DFT results

Zr3Bi2Te in Cmcm by DFT (r2SCAN) -> G 60 GPa, Young's modulus E 148 GPa
Sr$_{2}$V$_{3}$O$_{9}$ in Cc by r²SCAN+U -> Gibbs free energy of OH adsorption 0.07 eV, overpotential for the oxygen evolution reaction (OER) 1.60 V, absolute deviation of the OH* → O* reaction free energy from 1.6 eV 0.84 eV